DFT results

RPBE-D3//r2SCAN+rVV10 predicts that H2 adsorbed on amorphous Si3N4 with 4.3 NH2 and 4.3 NH per nm² (not dissociated, surface concentration 0.86E14 cm-2) (remark: not checked against measurements; one small patch, and a learned potential made the glass; the surface is metastable, as it has a lower form) has an adsorption energy, defined as E(adsorbate/surface) − E(surface) − E(free adsorbate) of -0.13 eV.
r2SCAN-D4//ωB97X-D3(BJ) gives gaseous In(AsH3) (name: (arsine)indium) (remark: not checked against measurements) a VIE of 5.45 eV, an AIE of 5.38 eV, a VEA of 0.46 eV, an adiabatic electron affinity EA_ad of 0.60 eV and a VDE of the anion of 0.59 eV.
HSE06 hybrid DFT predicts that D022 TaNi3 (I4/mmm) (r2SCAN structure) has a ballistic conductance per unit area across the (001) plane of 0.459 ×10¹⁵ S/m², a ballistic conductance per unit area across the (100) plane of 0.579 ×10¹⁵ S/m², a ballistic conductance per unit area across the (110) plane of 0.627 ×10¹⁵ S/m², a ballistic conductance per unit area across the (101) plane of 0.557 ×10¹⁵ S/m² and a ballistic conductance per unit area across the (111) plane of 0.609 ×10¹⁵ S/m².
r2SCAN-D4//ωB97X-D3(BJ) gives the gas-phase dissociative electron attachment e⁻ + PH2(OSiMe3) → PH(OSiMe3)⁻ + H (remark: not checked against measurements) a thermodynamic threshold (T = 0 K) of 2.32 eV.
RPBE gives H2Se on the bare rhodium (111) surface (not dissociated, surface concentration 1.01E14 cm-2) (remark: at best metastable, as a reacted form is lower in r2SCAN+rVV10) a shortest adsorbate–surface Se–Rh distance of 2.46 angstrom.
r2SCAN+rVV10 on rev-vdW-DF2 geometries predicts that an ordered monolayer of the phosphonic acid C2H7O3P (R-PO(OH)2 → RPO3H* + ½ H2, R = ethyl) on adsorbate-free TiN(100) (remark: this kind of calculation missed its lab check) has an energetically most favorable coverage on a per-molecule basis (out of 3.2, 3.74 and 4.48) of 3.20 molecules/nm².
PBE0-D3(BJ)/SMD//B3LYP-D4 with no outer waters gives the formation of [TaO(C2H4NO2)2(OH)(H2O)] and H2O from [TaO(C2H4NO2)(OH)2(H2O)] and C2H5NO2 in aqueous solution (ligand, in any protonation state: glycinate) (remark: not checked against measurements, and ωB97M-V/SMD's mean absolute error on binding constants is 8.1 log units) a log_10 K (25 °C) of 1.7.
LAK ΔSCF on r2SCAN geometries gives a Ga atom (neighbours O at 1.83, 1.83, 1.86 and 1.88 Å; nearest metal Ga at 2.97 Å; 3.51 Å from the defect) at interstitial H (charge +1; as a hydroxyl; nearest metals In at 2.6 Å, Zn at 2.6 Å, Ga at 2.7 Å, In at 2.8 Å and Zn at 2.8 Å) in InGaZnO4 in a low-density amorphous state at 5.24 g/cm³ (remark: not checked against measurements; a learned potential made the glass; without the cell's charged background, about 0.2 eV higher per unit of positive charge) a gallium 2p core-level binding energy minus its mean value in the film without defects of 0.15 eV.
PBEsol ΔSCF on r2SCAN geometries predicts that the Al_Hf–H_i center in monoclinic hafnium dioxide (charge 0, atom: O with 1 H at 0.98 Å, 1 Al at 2.18 Å and 2 Hf at 2.26 to 2.28 Å, 1.0 Å from the defect) (remark: such values missed their lab check) has a ΔEB(O 1s) relative to the same site in the perfect lattice of 1.76 eV and a ΔEB(O 1s) relative to the perfect-crystal O site average of 1.52 eV.
r2SCAN-D4//ωB97X-D3(BJ) predicts that bond scission in a free TaF3(OH) molecule to form TaF3 and OH (remark: not checked against measurements) has a BDE at 0 K of 4.93 eV.
r2SCAN+rVV10 gives the (112) surface of anatase (I41/amd) TiO2 (with water at a chemical potential of -1.0 eV from a free molecule's energy at 0 K, lowest termination found) (remark: not checked against measurements) a water coverage of 6.9 H2O per nm².
rev-vdW-DF2//r2SCAN+rVV10 predicts that the reaction GeH2* → GeH* + H* (decomposition of an adsorbed fragment; the group's H moves to a surface Si atom that is bonded to its site) bridging neighbouring atoms of two dimers in one row (Si and Si) on otherwise clean Si(001)-(2×1) surface (surface cell area 2.36 nm²) (remark: not checked against measurements; a state with two lone dangling bonds may have a lower, spin-polarized form) has a reaction energy (negative = exothermic) of -0.30 eV.
LC-ωPBE-D3(BJ)/SMD//B3LYP-D4 gives Si-O hydrolysis of Si(OH)3-OZr(OH)3(aq) by H2O (Zr silicate cluster) (extra explicit H2O: 3, medium: pure water, mechanism: associative) (remark: this method missed its lab check; the change with temperature is unreliable; the metal has fewer neighbors than in many solids, so may react far more easily than its film; the metal may hold too few waters; forms with a further bridge, which can be much lower, were left out) a log10 of the reaction rate per bond in 1/s from the Eyring equation for pure water at 80 °C of 1.5 and a log10 of the reaction rate per bond in 1/s from the Eyring equation for pure water at 160 °C of 3.3.
HSE06 hybrid DFT gives the V_B defect in c-boron nitride (charge -1, spin 1, about Cs symmetry, nucleus: B with 4 N at 1.51 to 1.58 Å, 1.51 Å from the atom with the most spin, mean of 2 alike) (remark: in a test radical the isotropic part was over 25% off the all-electron value) an a_iso(¹¹B) of -9.28 MHz and an A_dip(¹¹B) (A∥ = A_iso + 2A_dip) of 1.32 MHz.
CCSD(T)//ωB97X-D3(BJ) gives dissociative electron attachment to gas-phase OsOF3 yielding OsF3⁻ + O (remark: not checked against measurements; a large triples correction) a thermodynamic threshold (T = 0 K) of 2.69 eV.
ωB97X-D3(BJ) predicts that the transition state of the gas-phase oxidative addition Ir(acac)(cod) + HCl → IrH(acac)(cod)Cl (singlet path; acac: acetylacetonate, cod: 1,5-cyclooctadiene) has a magnitude of the imaginary wavenumber of 535 cm⁻¹ and a Hirshfeld charge of the first reactant fragment of 0.19 e.
r2SCAN+rVV10 predicts that the etch step (*Ge)3GeCl + HF(g) → (*Ge)3GeF + HCl(g) (HF replacing Cl) on Ge(111), with one Cl on each top Ge atom (1.25 nm² cell) (remark: not checked against measurements) has an energy of adsorption before reaction (negative = favourable) of -0.17 eV, an overall reaction energy (isolated reactants to isolated products) of 0.35 eV, a ΔE (separated reactants → adsorbed products) of 0.12 eV and an E_des of the gaseous product of 0.23 eV.
ωB97M-V/SMD//B3LYP-D4 gives the aqueous cleavage of the Si-Cl bond of Si(OSiH3)3-Cl (a cluster model of SiO2 with leftover Cl) by water (helped by HF) (with 3 extra explicit water molecules and 1 M etchant, via an associative route) (remark: this method missed its lab check) an electronic energy of the pre-reaction complex with respect to the separated reactants of -33.1 kJ/mol, a TS1 electronic energy relative to the free reactants (Si-O bond forms) of -19.8 kJ/mol, an electronic energy of the adduct intermediate relative to the separated reactants of -30.2 kJ/mol, a relative electronic energy of transition state 2 (Si-Cl scission and H transfer, separated reactants as zero) of -30.0 kJ/mol and an E_elec(PC) rel. to isolated reactants of -73.9 kJ/mol.
HSE06 ΔSCF on r2SCAN+rVV10 geometries predicts that a surface Zr atom (bonded to 7 O, and to O of the adsorbate; 1.5 Å below the adsorbate-free surface's top heavy atom) beside reacted tBuCOOH (split into C5H9O2 (on Zr) and H (on O)) on hydroxylated monoclinic ZrO2(-111) surface (4.5 bridging OH/nm²) (surface coverage 0.75 nm⁻²) (remark: its lab check passed, but had no case like this; its calibration, in a metal, may not carry over; other products may be lower; less sure for a transition metal in a compound) has a Zr 3d5/2 BE (vs. E_vac of the adsorbate-free surface, one-point calibration to experiment) of 186.72 eV.
HSE06 on r2SCAN geometries gives a Ga atom (bonded to 4 O at 1.80 to 1.86 Å) in a-InGaO (In:Ga = 1:1) (quenched structure 1, no defects) (remark: such values missed their lab check; a learned potential made the glass) a nuclear quadrupole coupling constant C_Q of ⁷¹Ga of -22.2 MHz.
rev-vdW-DF2//r2SCAN+rVV10 gives the reaction HF(g) → F(surface) + 1/2 H2(g) on clean InP(110) surface after uptake of 12.2 F atoms/nm² (surface unit cell of 1.47 nm²) (remark: r2SCAN+rVV10 missed its lab check on metals; a rebuilt layer, which a real surface needn't reach) a cumulative average reaction energy up to this coverage, starting from zero of -0.57 eV.
r2SCAN meta-GGA predicts that a Cu_Al substitutional defect at the Σ9 (221)[1-10] symmetric tilt GB in RuAl (CsCl type) (area per solute atom of 0.80 nm²) (remark: not checked against measurements) has a Δ(2γ_int) per solute atom in the Rice-Wang model, solute in the as-cleaved position (negative = embrittling) of -0.10 eV, a change in ideal work of separation per area, solute remaining where cleavage leaves it of -0.02 J/m² and a ΔE_seg,surf vs substitutional site in bulk RuAl, as-cleaved solute position, negative if bound of -0.46 eV.
ωB97M-V//ωB97X-D3(BJ) gives the gas-phase ion-pair formation e⁻ + SiMe3(SMe) → SiMe3⁺ + SMe⁻ + e⁻ (remark: not checked against measurements) a thermodynamic threshold (T = 0 K) of 8.17 eV.
HSE06 hybrid DFT gives S-substitutional Br in freestanding ML 1T-ZrS2 (remark: depends on the cell's size; a lower bound, as the guest's own compounds aren't counted; not checked against measurements) a neutral defect formation energy under Zr-rich conditions, with μ_Br referenced to solid Br of -2.34 eV and a neutral defect formation energy under S-rich conditions, with μ_Br referenced to solid Br of 0.31 eV.
PBEsol on r2SCAN+rVV10 geometries predicts that the 8-formula-unit perovskite SrHfO3 cell containing 1 Al and 1 Ta in place of Hf atoms (most stable configuration found, fully relaxed, P-1 symmetry, pseudocubic a ≤ b ≤ c) (remark: not checked against measurements) has a mean Z*aa(Ta) of 7.04 e, a mean tantalum dynamical effective charge along the b axis of 6.97 e, an average c-axis Born charge of tantalum of 6.16 e, a mean Z*aa(Al) of 3.58 e, a mean aluminum dynamical effective charge along the b axis of 3.58 e and an average c-axis Born charge of aluminum of 3.93 e.
r2SCAN+rVV10 predicts that the reaction PH2* → PH* + H* (decomposition of an adsorbed fragment; the group's H moves to a surface C atom that is bonded to its site) at two bonded surface atoms (Si-PH2 and bare C) on otherwise H-covered 4H-SiC(11-20) (1.07 nm² cell) has a ZPE contribution to the activation energy of -0.10 eV and a zero-point vibrational energy (ZPVE) correction to the reaction energy of 0.05 eV.
r2SCAN ΔSCF on r2SCAN+rVV10 geometries predicts that a Zr atom (bonded to 4 F) of gaseous zirconium tetrafluoride (ZrF4) (isolated-molecule calculation) (remark: its lab check passed, but lacked some of these elements; its calibration, in a metal, may not carry over; less sure for a transition metal in a compound) has an EB(Zr 3d5/2) (E_vac = 0, calibrated to one experimental line) of 190.65 eV.
HSE06 ΔSCF gives an O atom (bonded to 2 Si at 1.62 to 1.65 Å with an angle of 166°; 3.3 Å from the defect's centre; 0.6 Å into the amorphous Si4O5N2 from the interface) at a Si dangling bond (backed by three Si, a centre of the Pb family) with added F (charge 0; 0.9 Å into the Si from the interface) in a stack of Si4O5N2-on-silicon system with (001) substrate orientation (remark: atoms' shifts narrowly missed their lab check; one small model of the interface) an O 1s core-level shift relative to the same atom in the defect-free structure of -0.06 eV.
r2SCAN+rVV10 predicts that the 180° domain wall parallel to (11-20) in CuI (wurtzite, P6_3mc) (IDB in the armchair configuration) (remark: this method missed its lab check) has an expansion normal to the domain wall of -12 pm.
scalar-relativistic ωB97M-V predicts that a pair of neutral Co and Ta atoms in vacuum (CM-frame energies, classical scattering off the repulsive wall of the lowest electronic state found) (remark: not checked against measurements) has a σMT(E = 100 eV) of 3.86 Å², a σMT(E = 300 eV) of 2.58 Å², a σMT(E = 1000 eV) of 1.53 Å² and a σMT(E = 3000 eV) of 0.859 Å².
transition-state theory on rev-vdW-DF2//r2SCAN+rVV10 gives the reaction SiMe3(NMe2) → SiMe3* + NMe2* (SiMe3(NMe2) = (dimethylamino)trimethylsilane) on clean (10-10) surface of ruthenium (at a gas pressure of 10 Pa, in a 0.92 nm² simulation cell) (remark: this method missed its lab check on sticking probabilities; its electronic state is in doubt; r2SCAN+rVV10's magnetism here may be an artefact; the product can fall back, so it assumes a further step that takes 1 s; with estimated vibrations) a log10 of the site-normalised net rate (s⁻¹) at 150 °C, parallel reactions not considered of 0.7, a log10 of the site-normalised net rate (s⁻¹) at 250 °C, parallel reactions not considered of 2.2, a log10 of the site-normalised net rate (s⁻¹) at 350 °C, parallel reactions not considered of -0.2 and a log10 of the site-normalised net rate (s⁻¹) at 450 °C, parallel reactions not considered of -2.2.
RPBE on r2SCAN+rVV10 geometries predicts that one Cd atom on a free-standing trigonal-prismatic (1H) WSe2 monolayer lacking one Se atom in the upper face and the Se atom directly beneath it (remark: the same calculation in r2SCAN+rVV10 missed its lab check) has a depth of the deepest binding site below the free-atom energy (positive if bound) of -0.18 eV, a relative energy of the permeation transition state (reference: isolated atom) of 3.96 eV, a relative energy of the deepest site (zero: adatom on pristine sheet) of 0.04 eV and an energy relative to an adatom on the pristine sheet at the transition state for passing through of 3.81 eV.